Computed values

Formula; Space group; Case; Functional; Remark; Result
Fr2AgGaF6; Fm-3m, cubic; (111) in-plane biaxial strain of +0.75%; PET-MAD-S 1.6 (machine-learned potential); -; "total energy per atom referenced to zero strain 0.177 meV per atom; average in-plane stress (σxx + σyy)/2 (tensile > 0) 0.446 GPa"
CsYSnCl6; P312, trigonal; -2.25% biaxial strain parallel to (0001), zero out-of-plane strain; r2SCAN; -; "total energy per atom referenced to zero strain 5.294 meV per atom; average in-plane stress (σxx + σyy)/2 (tensile > 0) -1.041 GPa"
Cs2SrF4; I4/mmm, tetragonal; (001) in-plane biaxial strain of -1%; PET-OMAD-S+D3(BJ) (machine-learned potential); -; "total energy per atom referenced to zero strain 1.190 meV per atom; average in-plane stress (σxx + σyy)/2 (tensile > 0) -0.868 GPa"
Cs2HgGeSe4; I-42m; -1.2% uniaxial strain along [110]; PET-OMAD-S (machine-learned potential); -; "total energy per atom referenced to zero strain 0.210 meV per atom; longitudinal stress in uniaxial tension (+) or compression (−) -0.181 GPa"
CsCl-type RuSi; Pm-3m, cubic; uniaxial [111] strain of -1.2%; PET-OMAD-S (machine-learned potential); -; "total energy per atom referenced to zero strain 1.442 meV per atom; longitudinal stress in uniaxial tension (+) or compression (−) -3.199 GPa"
B2 MnPd; Pm-3m; +2% biaxial strain in the (110) plane; HSE06; "not the ground state; doubtful"; total energy per atom referenced to zero strain 3.173 meV per atom
AsTe2; C2/m, monoclinic; [001]–[010] shear strain: +1.5%; PBEsol+D3(BJ); -; "total energy per atom referenced to zero strain 0.296 meV per atom; shear stress component 0.243 GPa"
InAl4SbAs4; R3m; -1% biaxial strain in the (11-20) plane; PET-OMAD-S (machine-learned potential); -; "total energy per atom referenced to zero strain 1.949 meV per atom; average in-plane stress (σxx + σyy)/2 (tensile > 0) -1.227 GPa"
Al2TeSe4; I4/m, tetragonal; (001) in-plane biaxial strain of -1%; LDA; -; "total energy per atom referenced to zero strain 1.076 meV per atom; average in-plane stress (σxx + σyy)/2 (tensile > 0) -0.621 GPa"
AlN; R3m, rhombohedral; uniaxial [0001] strain of +1.6%; PET-OMat-S (machine-learned potential); -; "total energy per atom referenced to zero strain 3.049 meV per atom; longitudinal stress in uniaxial tension (+) or compression (−) 5.837 GPa"
BaPbLu4O8; Amm2; +3% biaxial strain in the (001) plane, other dimensions held; r2SCAN; -; "total energy per atom referenced to zero strain 22.50 meV per atom; average in-plane stress (σxx + σyy)/2 (tensile > 0) 7.538 GPa"
CsPbInCl6; P312, trigonal; uniaxial [11-20] strain of -2.4%; r2SCAN+rVV10; -; "total energy per atom referenced to zero strain 0.211 meV per atom; longitudinal stress in uniaxial tension (+) or compression (−) -0.087 GPa"
orthorhombic LaTaO4; -; (100) in-plane biaxial strain of +1.5%; SG4; -; "total energy per atom referenced to zero strain 3.518 meV per atom; average in-plane stress (σxx + σyy)/2 (tensile > 0) 3.007 GPa"
ScCoIr2B2; Cccm; -1% biaxial strain in the (010) plane; HSE06; -; "total energy per atom referenced to zero strain 3.733 meV per atom; average in-plane stress (σxx + σyy)/2 (tensile > 0) -4.957 GPa"
Ga2NAs; P3m1, trigonal; (0001) in-plane biaxial strain of -0.5%; PET-MAD-S 1.6 (machine-learned potential); -; "total energy per atom referenced to zero strain 0.509 meV per atom; average in-plane stress (σxx + σyy)/2 (tensile > 0) -0.987 GPa"
NbTaV; Imma, orthorhombic; [100]–[001] shear strain: +1.5%; SevenNet-l3i5 (machine-learned potential); -; "total energy per atom referenced to zero strain 0.284 meV per atom; shear stress component 0.355 GPa"
Si7C; Amm2, orthorhombic; [100]–[001] shear strain: +1.12%; MACE-MPA-0 (machine-learned potential); -; "total energy per atom referenced to zero strain 0.411 meV per atom; shear stress component 0.667 GPa"
ordered In0.5Ga0.25Al0.25P; Cm, monoclinic; (100) in-plane biaxial strain of -2.4%; r2SCAN; -; "total energy per atom referenced to zero strain 14.27 meV per atom; average in-plane stress (σxx + σyy)/2 (tensile > 0) -4.278 GPa"
CaSr3S4; P4/mmm; +1.5% biaxial strain in the (100) plane; PBEsol; -; "total energy per atom referenced to zero strain 3.889 meV per atom; average in-plane stress (σxx + σyy)/2 (tensile > 0) 1.589 GPa"
K4ZnSb2; R-3m, rhombohedral; +2% biaxial strain parallel to (10-10), zero out-of-plane strain; vdW-DF-cx; -; "total energy per atom referenced to zero strain 3.886 meV per atom; average in-plane stress (σxx + σyy)/2 (tensile > 0) 0.690 GPa"
Ge3Si7; R3m; +1.5% biaxial strain in the (0001) plane, other dimensions held; Tersoff (force field); -; "total energy per atom referenced to zero strain 6.417 meV per atom; average in-plane stress (σxx + σyy)/2 (tensile > 0) 3.200 GPa"
Sc4TiO8; C2/m, monoclinic; (010) in-plane biaxial strain of +0.75%; rigid-ion Morse (force field); doubtful: it relaxed to a cell whose proportions differ from the given one's by over 8%; "total energy per atom referenced to zero strain 1.120 meV per atom; average in-plane stress (σxx + σyy)/2 (tensile > 0) 1.811 GPa"
rock-salt BaO; Fm-3m; +1% biaxial strain in the (001) plane, other dimensions held; PET-OMat-S (machine-learned potential); -; "total energy per atom referenced to zero strain 2.024 meV per atom; average in-plane stress (σxx + σyy)/2 (tensile > 0) 1.409 GPa"
Cu2CdSiSeTe3; Cm, monoclinic; uniaxial [100] strain of -2%; r2SCAN+SOC; -; "total energy per atom referenced to zero strain 2.211 meV per atom; longitudinal stress in uniaxial tension (+) or compression (−) -1.336 GPa"